Crystal & Space group & Case & Functional & Remark & Result & expt. \\
\hline
NbN & Fm-3m & at 3 GPa & DFT-PBEsol & - & average DOS within approximately ±0.2 eV of the Fermi level 0.473 states/eV per atom; average band velocity magnitude at E_F 8.523 10⁵ m/s & - \\
HgSiN2 & P3m1 & at 10 GPa & DFT (LDA) & doubtful & average DOS within approximately ±0.2 eV of the Fermi level 0.074 states/eV per atom & - \\
MoReSe4 & P-6m2 & - & DFT (LDA) & - & average DOS within approximately ±0.2 eV of the Fermi level 0.622 states/eV per atom; max. atomic spin moment m_s 0.000 μB & - \\
Ti2InC & P63/mmc & - & DFT-PBEsol & - & average DOS within approximately ±0.2 eV of the Fermi level 0.306 states/eV per atom & - \\
bcc Ca & - & - & DFT-PBEsol & - & average DOS within approximately ±0.2 eV of the Fermi level 1.695 states/eV per atom; average band velocity magnitude at E_F 3.050 10⁵ m/s; elastic stiffness constant C11 13.92 GPa; elastic stiffness constant C12 18.22 GPa; elastic stiffness constant C44 11.37 GPa & - \\
Ti4CdAlC2 & P-6m2 & -1.6% (10-10) biaxial strain & DFT-PBEsol & - & average DOS within approximately ±0.2 eV of the Fermi level 0.528 states/eV per atom; strain energy 6.995 meV atom⁻¹; ⟨σ_∥⟩ (tension positive) -5.090 GPa & - \\
C15 MgCu2 & - & - & DFT-PBEsol & - & average DOS within approximately ±0.2 eV of the Fermi level 0.408 states/eV per atom; m.p. 1167 K & melting point 1092 K (thermal analysis) \\
CaLa2HfZn4 & R-3m & under uniaxial strain of -1% in the [0001] direction & DFT-PBEsol & - & average DOS within approximately ±0.2 eV of the Fermi level 0.950 states/eV per atom; strain energy 0.589 meV atom⁻¹; tension-positive uniaxial stress -0.885 GPa & - \\
IrPtNi2Si4 & Pm & under uniaxial strain of -0.5% in the [001] direction & DFT-PBEsol & - & average DOS within approximately ±0.2 eV of the Fermi level 0.265 states/eV per atom; strain energy 0.205 meV atom⁻¹; tension-positive uniaxial stress -0.956 GPa & - \\
ZnGeSn2N4 & I-4 & - & DFT-PBE & - & average DOS within approximately ±0.2 eV of the Fermi level 0.147 states/eV per atom & - \\
Ni6GaSi & P4/mmm & - & WC & - & average DOS within approximately ±0.2 eV of the Fermi level 0.923 states/eV per atom & - \\
TiZrCrN3 & I4mm & - & AM05 & - & average DOS within approximately ±0.2 eV of the Fermi level 0.400 states/eV per atom; spin polarisation in the vicinity of the Fermi level 1.56 %; max. atomic spin moment m_s 2.468 μB & - \\
MnOsCoNi5 & Pmm2 & - & DFT-r2SCAN & - & average DOS within approximately ±0.2 eV of the Fermi level 0.686 states/eV per atom; spin polarisation in the vicinity of the Fermi level 6.80 %; max. atomic spin moment m_s 3.632 μB & - \\
RuIrGeSi & P21 & - & DFT-PBEsol & - & average DOS within approximately ±0.2 eV of the Fermi level 0.723 states/eV per atom & - \\
L12 Pd3Fe & - & -1.2% (001) biaxial strain & WC & - & average DOS within approximately ±0.2 eV of the Fermi level 0.815 states/eV per atom; average band velocity magnitude at E_F 3.103 10⁵ m/s; spin polarisation in the vicinity of the Fermi level -45.66 %; max. atomic spin moment m_s 3.312 μB & unstrained Pd3Fe (Pm-3m): ordered moment 3 μB (for Fe, atomically ordered, neutron diffraction) \\
GaAlNAs & P-6m2 & - & RPBE & doubtful & average DOS within approximately ±0.2 eV of the Fermi level 0.052 states/eV per atom & - \\
Co2RuPd2Si5 & P4mm & - & TPSS & - & average DOS within approximately ±0.2 eV of the Fermi level 0.513 states/eV per atom & - \\
HfZrAs3Se & P4mm & +2% biaxial strain in the (110) plane & DFT (LDA) & - & average DOS within approximately ±0.2 eV of the Fermi level 0.199 states/eV per atom; strain energy 12.48 meV atom⁻¹; ⟨σ_∥⟩ (tension positive) 5.133 GPa & - \\
MnZnTe2 & R3m & at the lattice parameters of CoZnTe2 & DFT-PBEsol & - & average DOS within approximately ±0.2 eV of the Fermi level 0.486 states/eV per atom; average band velocity magnitude at E_F 2.692 10⁵ m/s; spin polarisation in the vicinity of the Fermi level -46.01 %; max. atomic spin moment m_s 3.867 μB & - \\
ordered TiS0.5Se1.5 & P3m1 & - & r2SCAN+D3(BJ)+SOC & - & average DOS within approximately ±0.2 eV of the Fermi level 0.227 states/eV per atom & - \\
Ta3Mo2C5 & Immm & +2% (100) biaxial strain & WC & - & average DOS within approximately ±0.2 eV of the Fermi level 0.456 states/eV per atom & - \\
SnSi3C2Ge2 & Pm & at 20 GPa & rev-vdW-DF2 & - & average DOS within approximately ±0.2 eV of the Fermi level 0.207 states/eV per atom & - \\
NbWSe2Te2 & P3m1 & +3% biaxial strain parallel to (0001), zero out-of-plane strain & DFT (LDA) & - & average DOS within approximately ±0.2 eV of the Fermi level 0.570 states/eV per atom & - \\
Ag3Cu3Sn2 & Pmm2 & +0.75% (100) biaxial strain & DFT-r2SCAN & - & average DOS within approximately ±0.2 eV of the Fermi level 0.260 states/eV per atom; ⟨σ_∥⟩ (tension positive) 0.573 GPa & - \\